Calculated properties

Pd3Cu3In2 (Pmmm), point defect Pt_Pd (site 2 of 3), 1 in 12 by GAM -> density of states within about 0.4 eV of the Fermi energy 0.321 states/eV per atom
BaSrRhGe (R3m), Hf substituting for Sr, 1 in 7 by r2SCAN+SOC -> density of states within about 0.4 eV of the Fermi energy 0.851 states/eV per atom
Ba2Pd4CuSn3 (P-4m2) by HISS -> density of states within about 0.4 eV of the Fermi energy 0.454 states/eV per atom
Ag6Ni2RhAu3 (Cmmm) by HISS -> density of states within about 0.4 eV of the Fermi energy 0.329 states/eV per atom, Ag2NiAu–Ag2RhAu mixing energy (P4/mmm endmembers as reference) 38.73 meV per atom
SnSi5C3Ge3 (Pmm2), point defect P_C (site 1 of 3), 1 in 12 by PBEsol -> density of states within about 0.4 eV of the Fermi energy 0.133 states/eV per atom
ScAgGe (P-6m2), point defect Ga_Ge, 1 in 12 by SG4 -> density of states within about 0.4 eV of the Fermi energy 0.324 states/eV per atom
WPt9Cu2 (P4/mmm), neutral Cu-on-Pt antisite (site 3 of 4), 48-atom cell by PBEsol -> density of states within about 0.4 eV of the Fermi energy 0.898 states/eV per atom
TaAu4 (C2/m) by r2SCAN+SOC -> density of states within about 0.4 eV of the Fermi energy 0.604 states/eV per atom
HfZr4MoN6 (P3m1), point defect W_Zr (site 1 of 4), 1 in 16 by HSE06 -> density of states within about 0.4 eV of the Fermi energy 0.230 states/eV per atom
La6Ir2CoAu (R3) by PBEsol -> density of states within about 0.4 eV of the Fermi energy 0.791 states/eV per atom
SrYIr4 (F-43m), point defect La_Sr, 1 in 4 by LDA -> density of states within about 0.4 eV of the Fermi energy 0.755 states/eV per atom
Lu5Ga3O (Fmmm) by rev-vdW-DF2 -> density of states within about 0.4 eV of the Fermi energy 0.524 states/eV per atom